compound	symmetry	method	result
monoclinic CuZn3W4O16	P2	r2SCAN+U	nearest neighbours (W–O) 1.79 Å; nearest neighbours (Cu–O) 1.97 Å; nearest neighbours (Zn–O) 2.03 Å
triclinic AgCrTiS4	P1	DFT (r2SCAN)	nearest neighbours (Ti–S) 2.34 Å; nearest neighbours (Ag–S) 2.38 Å; nearest neighbours (Cr–S) 2.38 Å